Simulation summary

Calculations on a C atom (bonded to H, N and C) of intact adsorbed pyrrole on dried a-SiO2 slab with a free OH coverage of 1.4 nm⁻² and strained Si exposed at the surface (coverage 0.69 per nm²) with r2SCAN+rVV10 (remark: one small patch, and a learned potential made the glass; the surface is metastable, as it has a lower form) yield a bond length C-H of 1.08 Å, a bond length C-N of 1.32 Å, a bond length C-C of 1.41 Å and a height above the adsorbate-free surface's top heavy atom of 0.3 Å.